Q: What does LDA (CP2K, unrelaxed, basis: double-ζ polarised, grid ry: 600, mesh ang: 27, reach ang: 12, transmission mesh ang: 130) give for the Σ9(221) GB in Cu?
A: The specific resistance is 0.252 fΩ m².

Task: estimate the r2SCAN (CP2K, on a learned potential's structure, mesh ang: 28, transmission mesh ang: 130) result for Cu Σ5(100) twist GB + S_Cu (tight site).
Answer: specific resistance 0.622 fΩ m²

Q: What does r2SCAN (CP2K, on a learned potential's structure, mesh ang: 28, transmission mesh ang: 130) give for a Σ11(113) copper grain boundary containing an interstitial oxygen impurity at site 1?
A: The specific resistance is 1.734 fΩ m².

Q: What does r2SCAN (our DFT code, on a learned potential's structure) give for a Mo Σ13(134) CSL boundary?
A: The specific resistance is 0.782 fΩ m².